Simulation summary

crystal	symmetry	method	formation energy from the elements [eV/atom]
BaMgRh2N2	P4/mmm, #123	PET-OMAD-S (machine-learned potential)	-0.14